CrAl2 in I4/mmm, spin-unpolarized by r2SCAN -> mass density 4.31 g/cm³, E_coh 3.46 eV atom⁻¹, Fermi-level density of states 1.23 per eV per atom
ThIr2Si2 in P4/nmm by r2SCAN -> volume per atom 17.3 Å^3/atom
natisite-type lithium titanium silicate by PBEsol -> net spin moment 0.00 Bohr magnetons per atom
witherite (BaCO3) in Pnma by PBE -> calculated bandgap 4.63 eV